DFT results

CaSe2 (Pnnm, No. 58); PBE; net moment: 0.00 μB/atom
zinc blende cadmium telluride (F-43m, No. 216); HSEsol; net moment: 0.00 μB/atom
VIBr (Pca21, No. 29); r2SCAN; net moment: 1.00 μB/atom
LiRuF4 (P21/c, No. 14); r2SCAN (remark: the magnetic order is undecided); net moment: 0.17 μB/atom
ScMn2 (Ama2, No. 40); r2SCAN; net moment: 0.00 μB/atom
KCoI4 (P4/nbm, No. 125); r²SCAN+rVV10; net moment: 0.00 μB/atom
LiOCN (Cm); r²SCAN+rVV10; net moment: 0.00 μB/atom
Na11Mn2I4Cl11 (I-4m2); r²SCAN+U+rVV10; net moment: 0.00 μB/atom
Fe5Pd3B (P-62m, No. 189); PBE; net moment: 0.00 μB/atom
BaS·8H2O (Amm2, No. 38); r²SCAN+rVV10; net moment: 0.00 μB/atom
ordered Cs1.5KNa0.5Sb (Pmc21, No. 26); PBE; net moment: 0.00 μB/atom
SrAuBi (P63/mmc, No. 194); r2SCAN; net moment: 0.00 μB/atom
Cs2CrF4 (P21/c); r²SCAN+U+rVV10 (remark: the magnetic order is undecided); net moment: 0.00 μB/atom
Mn5F12 (P312); r²SCAN+U (remark: the magnetic order is undecided); net moment: 0.76 μB/atom
PdOsCl6 (R3, No. 146); r2SCAN; net moment: 0.00 μB/atom
CsMoF4 (P4/mmm, No. 123); r²SCAN+U; net moment: 0.00 μB/atom